Simulation summary

Compound; Symmetry; System; Theory; Remark; Result
Hf3TaNi2; Fmm2; -; r²SCAN; -; volume per atom 17 Å³/atom
InGaSSe2; #160; sheet, 1 monolayer; r2SCAN+rVV10; doubtful: it includes the strain energy of another functional's geometry; enthalpy of formation -0.7 eV per atom
Ni5Si; Cmmm; -; PET-OMat-S (machine-learned potential); without LO-TO splitting; highest optical phonon frequency at Γ 319 cm^-1
alpha-SrSiO3; #15; -; MS0; -; "theoretical maximum bandgap in the neighbourhood of the Fermi energy 5.333 eV; theoretical energy gap between occupied and unoccupied states 5.333 eV"
MnGa4; R-3m; Ti substituting for Ga, 1 in 24; PBEsol; -; "unit-cell parameter a 7.811 Å; cell parameter along the c axis 4.780 Å; average distance from the impurity site to the 2 nearest atoms 2.499 Å; ΔV/V (per-atom volumes) 0.454 %"
Y6ScAlN8; #166; neutral nitrogen interstitial, 48 atoms per supercell, pure elements as reference; TM; doubtful: it includes the strain energy of another functional's geometry; E_f 1.3 eV
MgBi2O6; #136; (001) surface, film thickness 4.9 Å; HSE06; -; surface energy per unit area 1.6 J m-2
Ta5W3; P4/mmm; (110) surface, 6.8 Å film; HSE06; doubtful; N(E) within ~0.2 eV of EF 0.699 states/eV per atom
Ru5Co2; #166; (11-20) surface, film thickness 5.3 Å; PBEsol; -; "nearest-neighbor distance averaged over all atoms 2.450 Å; film thickness measured between the outermost atomic centers 3.720 Å; shortest nearest-neighbor distance 2.335 Å"
Sn3Te; #123; substitutional iodine on the tellurium site, 1 out of 8; r2SCAN+D3(BJ); -; N(E) within ~0.4 eV of EF 0.432 states/eV per atom
Na2CdBrCl3; #38; -; PBEsol; -; "average electronic part of the relative permittivity 2.955; long-wavelength refractive index n∞ averaged over polarisation directions 1.719"
Ta2WO6; #136; (001) surface, film thickness 16.9 Å; r²SCAN; -; N(E) within ~0.2 eV of EF 0.323 states/eV per atom
NbRu3Ni2Al4; #38; (010) surface, film thickness 8.4 Å; optB86b-vdW; -; N(E) within ~0.2 eV of EF 0.544 states/eV per atom
YCoAl2; #63; -; MACE-MPA-0 (machine-learned potential); -; volume per atom 18 Å³/atom
Ga2TaNbO8; #3; -; r²SCAN; -; E_mix (ref. GaTaO4 and GaNbO4, both P2/c) -0.142 meV/atom
Sc4Bi2O; #139; (100) surface, film thickness 4.3 Å; PBEsol; -; surface energy per unit area 1.1 J m-2